Simulation summary

Task: estimate the WC result for L12 PdPt<sub>3</sub> (remark: doubtful).
Answer: average Fermi velocity 2.877 10⁵ m/s

Task: estimate the r²SCAN result for an ultrathin sheet of Sc<sub>2</sub>Se<sub>2</sub>Te (in-plane ε<sub>xx</sub> = ε<sub>yy</sub> = +2.4%).
Answer: orientationally averaged effective hole mass (harmonic average) 0.220 m_0, energy relative to the unstrained structure 10.37 meV per atom and average in-plane stress (tensile positive) 2.398 N/m

Task: estimate the GFN1-xTB (tight binding) result for 4H-SiC (space group P63mc) (started as P63mc).
Answer: ΔE relative to Cm -154.2 meV per atom

Q: What does GLLB-SC give for a sheet of SnGeBi4Te8?
A: The conduction-band effective mass is 0.12 m_0.

Q: What does PBEsol give for ordered AlP<sub>0.5</sub>As<sub>0.25</sub>Sb<sub>0.25</sub> (space group Pmm2) (+1.5% uniaxial deformation along [001])?
A: The lattice parameter a is 4.006 Å, the b-axis length is 8.021 Å, the cell length c is 5.767 Å, the density ρ is 3.285 g cm⁻³, the mean NN distance is 2.438 Å and the minimum distance from Al to its nearest neighbors is 2.409 Å.

Q: What does EAM (force field) give for AuPd<sub>2</sub> (space group Cmcm) (8 GPa)?
A: The atomic volume is 14.8 Å^3/atom.

Task: estimate the PET-MAD-S 1.6 (machine-learned potential) result for Ga3NPAs (space group Cm).
Answer: ΔH<sub>f</sub> -0.37 eV/atom

Task: estimate the SCAN result for CoFe<sub>4</sub>Ni<sub>2</sub> (space group R-3m).
Answer: electronic density of states near the Fermi level (within about 0.2 eV) 0.816 states/eV per atom, spin polarization around the Fermi energy -65.97 % and largest single-site spin moment (m<sub>max</sub>) 3.005 Bohr magnetons

Q: What does MACE-MPA-0 (machine-learned potential) give for Au<sub>2</sub>NiPt (space group P2/m) (remark: without LO-TO splitting)?
A: The highest-frequency Γ mode without LO–TO splitting is 188 cm⁻¹.

Task: estimate the MACE-MPA-0 (machine-learned potential) result for ordered KCd<sub>0.5</sub>Hg<sub>0.5</sub>Br<sub>3</sub> (space group P4/mmm) (4.5 GPa).
Answer: atomic volume 30.8 Å^3/atom

Q: What does revTPSS give for Fe<sub>3</sub>MnPt<sub>4</sub> (space group I4/mmm) (remark: not the ground state)?
A: The magnetic moment per atom is 1.76 μB/atom.

When unstrained TiN (cubic (fcc), Fm-3m) is measured, the density is 5.4 g/cm³.
Q: What does PBE give for rock-salt TiN (space group Fm-3m) (-2% biaxial strain in the (001) plane)?
A: The density ρ is 5.523 g cm⁻³, the mean NN distance is 2.083 Å, the minimum distance from N to its nearest neighbors is 2.083 Å, the longest N–X distance (X = first-shell neighbor) is 2.144 Å and the out-of-plane strain ε<sub>⊥</sub> for the (001) orientation is 0.844 %.

Q: What does r²SCAN give for Na2La2Zr3O10 (space group I4/mmm) (on the lattice of Na2La2Ti3O10) (remark: doubtful)?
A: The orientationally averaged effective hole mass (harmonic average) is 1.354 m_0.

Q: What does PET-OMat-S (machine-learned potential) give for La2RuFeSi2 (space group P-4m2)?
A: The compression modulus is 60 GPa.

Q: What does PBE give for O<sub>6</sub>Pb<sub>2</sub>RuTi (space group Pmm2) ((001) plane strained biaxially by -1.6%)?
A: The magnetic moment per atom is 0.05 μB/atom.

Task: estimate the SevenNet-0 (machine-learned potential) result for Ba3GaPO7 (space group P63mc).
Answer: frequency of the lowest Γ-point optical mode (negative values denote imaginary frequencies) -80.39 cm⁻¹

Q: What does PBE0 give for WMo3Se2Te6 (space group Imm2)?
A: The calculated band gap is 1.70 eV.

Q: What does GLLB-SC give for BiGaO<sub>3</sub> (space group R3c) ((0001) plane strained biaxially by -0.75%)?
A: The calculated band gap is 5.16 eV.

Task: estimate the PBEsol result for ordered Zr<sub>0.5</sub>Ti<sub>0.5</sub>Si<sub>2</sub> (space group C2/m) ((100) plane strained biaxially by -1.6%).
Answer: atomic volume 14.9 Å^3/atom

Task: estimate the LDA result for AlNPTl (space group R3m).
Answer: ΔH<sub>f</sub> -0.31 eV/atom

Task: estimate the Tersoff (force field) result for ordered Ge<sub>0.75</sub>Si<sub>0.25</sub> (space group C2/m) ((001) plane strained biaxially by -1%).
Answer: energy relative to the unstrained structure 2.452 meV per atom and average in-plane stress (tensile positive) -1.813 GPa

Task: estimate the PBE+D3 result for CdMgGa4O8 (space group F-43m) (+2% biaxial strain in the (001) plane) (remark: doubtful).
Answer: orientationally averaged effective hole mass (harmonic average) 1.046 m_0

Task: estimate the optB88-vdW result for INbP (space group P-6m2) (0.5 GPa).
Answer: electronic density of states near the Fermi level (within about 0.2 eV) 0.967 states/eV per atom

Task: estimate the r²SCAN result for TiSn3S8 (space group R-3m) (on the lattice of ZrSn3S8).
Answer: calculated band gap 0.72 eV